crystal, space group, theory, remark, highest-frequency Γ mode without LO–TO splitting [cm^-1]
GeTeF6, "R-3, rhombohedral", DFT-PBEsol, without LO-TO splitting, 485
Au8Ag, "I4/mmm, tetragonal", DFT-PBEsol, without LO-TO splitting, 151
Mg3Cd2ZnSe6, "P3m1, trigonal", DFT-PBEsol, without LO-TO splitting, 314
SnSi5, "R32, rhombohedral", PET-OMat-S (machine-learned potential), without LO-TO splitting, 476